Computed values

When rhombohedral C2SiZr (space group R3m) is calculated with GGA-PBE, the calculated smallest direct gap is 1.016 eV.

When cubic Ag3IO (space group Pm-3m) is calculated with PBEsol+D3(BJ), the volume is 18.1 Å³ per atom.

We ran LDA on tetragonal CHf2N (space group P4/mmm) and found that its elastic Debye temperature is 571.3 K.

Experiment gives unstrained BeSe (F-43m) a band gap of 4.2 eV. When B3 BeSe (-0.75% uniaxial strain along [111]) is calculated with HSE06@PBE, the calculated band gap is 3.38 eV.

We ran GGA-PBE on CaGa2 (space group P63/mmc) and found that its calculated band gap is 0.00 eV.

When tetragonal BCa3N3 (space group P4/mmm) (-3.6% biaxial strain in the (001) plane, other dimensions held) is calculated with GGA-PBEsol (remark: without LO-TO splitting), the top optical phonon is 1744 cm⁻¹.

When trigonal Al2C2HfTi3 (space group P3m1) is calculated with GGA-PBEsol, the lowest optical phonon at the zone centre (negative if imaginary) is 80.35 cm⁻¹, the resistivity from phonons at 300 K (in the basal plane) is 9.531 μΩ cm, the resistivity from phonons at 300 K (along c) is 39.56 μΩ cm, the electron-phonon coupling constant λ is 0.167 and the electrons' mean free path at 300 K is 14.27 nm.

We ran GGA-PBEsol on CuAu-ordered AlGaN2 (-1% biaxial strain in the (001) plane) and found that its elastic Debye temperature is 721.8 K.